Formula & Case & Theory & Remark & Co 2p3/2 binding energy shift relative to the substrate peak [eV] \\
\hline
clean Co(0001) surface & surface Co atom (bonded to 9 Co, and to Hf of the adsorbate; 0.2 Å below the adsorbate-free surface's top heavy atom) beside intact adsorbed HfI4, at a coverage of 1.19/nm² & PBEsol ΔSCF on r²SCAN+rVV10 geometries & its lab check passed, but had no case like this; about the mean of a spin-split line & 0.06 \\